Simulation summary

Q: What does r2SCAN give for orthorhombic TaTi2B4 in Imm2?
A: The shear modulus is 234 GPa and the Young's modulus (Y) is 539 GPa.

Q: What does r2SCAN+rVV10 give for triclinic Sn15GaCd7MoMg8As32 in P1?
A: The shear modulus is 25 GPa and the Young's modulus (Y) is 64 GPa.

Task: estimate the r2SCAN+rVV10 result for hexagonal AlMnLaSrO6 in P6_3/mmc.
Answer: shear modulus 98 GPa and Young's modulus (Y) 250 GPa

Q: What does r2SCAN+rVV10 give for rhombohedral GeSbSe2Br in R-3m?
A: The shear modulus is 16 GPa and the Young's modulus (Y) is 42 GPa.

Task: estimate the r2SCAN result for tetragonal TaTi4Ge3 in I4/mcm.
Answer: shear modulus 75 GPa and Young's modulus (Y) 192 GPa

Task: estimate the r2SCAN+rVV10 result for cubic HgCs2Se in Fm-3m.
Answer: shear modulus 9 GPa and Young's modulus (Y) 23 GPa

Task: estimate the r2SCAN result for triclinic SrBi6O20P4 in P-1.
Answer: shear modulus 39 GPa and Young's modulus (Y) 99 GPa

Task: estimate the r2SCAN+rVV10 result for MgSc2ZrTe6 in P-31m.
Answer: shear modulus 22 GPa and Young's modulus (Y) 54 GPa